Simulation summary

- single V atom on freestanding 1T-PtS<sub>2</sub> monolayer with two S vacancies at nearest sites on opposite faces, at the site of strongest binding: r²SCAN+rVV10 (remark: a lower state that displaces an atom of the sheet isn't counted) distance from the sheet's mid-plane 1.09 Å, Bader charge of V 1.38 e, Hirshfeld moment of V 2.02 μB, net spin moment 3 μB, shortest V-S distance 2.33 Å, shortest V-Pt distance 2.41 Å
- isolated C atom on unsupported graphene with a DV defect, at its landing spot on the sheet: r²SCAN+rVV10 (remark: bonds of the sheet break open) distance from the sheet's mid-plane 0.00 Å, Bader charge of C 0.10 e, magnetic moment in the PAW sphere of C 0.60 μB, shortest distance from the guest C to the sheet's C 1.36 Å, largest displacement of an atom of the sheet 0.32 Å, net spin moment 2 μB
- V adatom on freestanding 1H-MoS<sub>2</sub> (monolayer) with one Mo atom substituted by Re, at the top of the penetration barrier: r²SCAN+rVV10 distance from the sheet's mid-plane 0.00 Å, Bader charge of V 1.20 e, Hirshfeld moment of V 0.00 μB, net spin moment 0.0 μB, shortest V-Re distance 2.26 Å, shortest V-Mo distance 2.33 Å
- one Ar atom on suspended 1H-MoS<sub>2</sub> monolayer with a closest-spaced top–bottom pair of S vacancies, in the physisorbed state: r²SCAN+rVV10 distance from the sheet's mid-plane 4.05 Å, lateral distance from the defect's centre 0.03 Å, Bader charge of Ar -0.01 e, shortest distance from the guest Ar to the sheet's Mo 4.36 Å, shortest distance from the guest Ar to the sheet's S 3.92 Å, largest displacement of an atom of the sheet 0.00 Å
- one Na atom on free-standing monolayer 1H-MoS2 with two S vacancies, one in each face and as close as they can be, at 4% biaxial tension, where it lands: r²SCAN+rVV10 (remark: this method missed its lab check) distance from the sheet's mid-plane 2.82 Å